Computed values

Calculations on NpPd2Sb (P21/m) with r²SCAN+rVV10 yield an enthalpy of formation of -0.73 eV atom⁻¹.
Calculations on RuPoBr6 (R-3m) with r²SCAN+rVV10 yield a net magnetization of 0.00 μB/atom.
Calculations on Mo3N4 (Pbcm) with DFT-r2SCAN yield a density of 7.51 g/cm3, a crystal binding energy relative to isolated atoms of 5.67 eV atom⁻¹ and a N(EF) of 0.02 per eV per atom.
Calculations on magnesium silicide (MgSi3) (P21/m) with DFT-r2SCAN yield an enthalpy of formation of 0.01 eV atom⁻¹.